First-principles data

Crystal  Symmetry  Functional  Result
Re2S7SeW2  P3m1  r2SCAN+D3(BJ)  mean density of states in a window of roughly ±0.4 eV centred on E_F 0.461 states/eV per atom
Nb3Ir  Pm-3n  r2SCAN meta-GGA  mean density of states in a window of roughly ±0.4 eV centred on E_F 0.678 states/eV per atom; Voigt–Reuss–Hill shear modulus 111.6 GPa; isotropic Young's modulus in the Voigt–Reuss–Hill (VRH) scheme 289.1 GPa; C11 451.3 GPa; C12 127.7 GPa; C44 86.64 GPa